WO3(001) (P4/nmm)/GeAsSe(001) (Pnna) heterojunction by r2SCAN+rVV10 with HSE06 band edges -> VBO (film relative to the substrate) -2.11 eV, CBO (film relative to the substrate) -2.72 eV
ZnS(111)B (F-43m)/ZrS2(0001) (P-3m1) heterojunction, lattice match 2 by r2SCAN+rVV10 with HSE06 band edges -> VBO (film relative to the substrate) 0.807 eV, CBO (film relative to the substrate) 2.54 eV
Ar(111) (Fm-3m)/Li2O(111) (Fm-3m) heterojunction by r2SCAN+rVV10 with HSE06 band edges -> VBO (film relative to the substrate) -6.12 eV, CBO (film relative to the substrate) -2.37 eV
Fm-3m CaO(100) on Cmce P(010) by r2SCAN+rVV10 with HSE06 band edges -> VBO (film relative to the substrate) -0.937 eV, CBO (film relative to the substrate) 3.98 eV
MgI2(0001) (P-3m1)/RbNdS2(0001) (R-3m) heterojunction by r2SCAN+rVV10 with HSE06 band edges (remark: 4f levels left out) -> VBO (film relative to the substrate) -3.74 eV, CBO (film relative to the substrate) -2.68 eV
ZrO2(100) (P42/nmc)/Sr2SnS4(100) (Ama2) heterojunction by r2SCAN+rVV10 with HSE06 band edges -> VBO (film relative to the substrate) -0.861 eV, CBO (film relative to the substrate) 1.25 eV
CdF2(110) (Fm-3m)/CuGaSe2(110) (I-42d) heterojunction by r2SCAN+rVV10 with HSE06 band edges -> VBO (film relative to the substrate) -4.06 eV, CBO (film relative to the substrate) -0.202 eV
Fm-3m NaBr(100) on Fm-3m GeTe(100) by r2SCAN+rVV10 with HSE06 band edges -> VBO (film relative to the substrate) -2.95 eV, CBO (film relative to the substrate) 2.10 eV
MgO(100) (Fm-3m)/LiRhO2(10-14) (R-3m) heterojunction by r2SCAN+rVV10 with HSE06 band edges -> VBO (film relative to the substrate) -1.52 eV, CBO (film relative to the substrate) 1.79 eV
P-4m2 AlInP2(100) [zincblende (110)] on P42/mnm GeO2(110) by r2SCAN+rVV10 with HSE06 band edges -> VBO (film relative to the substrate) 2.19 eV, CBO (film relative to the substrate) 0.632 eV
SrF2(111) (Fm-3m)/CsPbF3(100) (Pm-3m) heterojunction by r2SCAN+rVV10 with HSE06 band edges -> VBO (film relative to the substrate) -4.25 eV, CBO (film relative to the substrate) 2.06 eV
MgO(100) (Fm-3m)/NaMgAs(001) (P4/nmm) heterojunction, lattice match 2 by r2SCAN+rVV10 with HSE06 band edges -> VBO (film relative to the substrate) -3.37 eV, CBO (film relative to the substrate) 1.57 eV
Pm-3m KZnF3(100) on Pm-3m SrZrO3(100) by r2SCAN+rVV10 with HSE06 band edges -> VBO (film relative to the substrate) -2.12 eV, CBO (film relative to the substrate) -0.589 eV
Nd2O3(01-11) (P-3m1)/Ca2SnO4(010) (Pbam) heterojunction, lattice match 2 by r2SCAN+rVV10 with HSE06 band edges (remark: 4f levels left out) -> VBO (film relative to the substrate) 0.275 eV, CBO (film relative to the substrate) 1.07 eV
ZnWO4(010) (P2/c)/PtO2(100) (Pnnm) heterojunction by r2SCAN+rVV10 with HSE06 band edges -> VBO (film relative to the substrate) -1.16 eV, CBO (film relative to the substrate) 1.07 eV
InP(100) (F-43m)/Si(100) (Fd-3m) heterojunction by r2SCAN+rVV10 with HSE06 band edges -> VBO (film relative to the substrate) -0.417 eV, CBO (film relative to the substrate) -0.151 eV; vs measured: the interface of Si with InP: valence band offset 0.57 eV (Si's edge is the higher, (110) face, amorphous Si on InP(110), photoemission), conduction band offset 0.41 eV (Si's edge is the higher, (110) face, amorphous Si on InP(110), staggered gaps, photoemission)
P42/mnm NiF2(110) on 4H SiC(10-10) by r2SCAN+rVV10 with HSE06 band edges -> VBO (film relative to the substrate) -1.17 eV, CBO (film relative to the substrate) 1.68 eV
SnS2(0001) (P-3m1)/ZrO2(111) (Fm-3m) heterojunction by r2SCAN+rVV10 with HSE06 band edges -> VBO (film relative to the substrate) 0.179 eV, CBO (film relative to the substrate) -2.53 eV
NaCl(110) (Fm-3m)/LiO(11-20) (P63/mmc) heterojunction by r2SCAN+rVV10 with HSE06 band edges -> VBO (film relative to the substrate) -2.25 eV, CBO (film relative to the substrate) 0.0727 eV
MgI2(0001) (P-3m1)/SrZn2As2(0001) (P-3m1) heterojunction by r2SCAN+rVV10 with HSE06 band edges -> VBO (film relative to the substrate) -2.96 eV, CBO (film relative to the substrate) 0.0866 eV
BeTe(110) (F-43m)/PbTiO3(100) (P4mm) heterojunction by r2SCAN+rVV10 with HSE06 band edges -> VBO (film relative to the substrate) 1.41 eV, CBO (film relative to the substrate) 0.936 eV
PbSe(110) (Fm-3m)/ScVO4(100) (I41/amd) heterojunction by r2SCAN+rVV10 with HSE06 band edges -> VBO (film relative to the substrate) 3.64 eV, CBO (film relative to the substrate) -0.192 eV
Fm-3m SrO(100) on P4/mmm Ca3BN3(110) by r2SCAN+rVV10 with HSE06 band edges -> VBO (film relative to the substrate) -2.84 eV, CBO (film relative to the substrate) 0.640 eV
Pnma YF3(101) on C2/c GdNbO4(010) by r2SCAN+rVV10 with HSE06 band edges (remark: 4f levels left out) -> VBO (film relative to the substrate) -2.68 eV, CBO (film relative to the substrate) 2.44 eV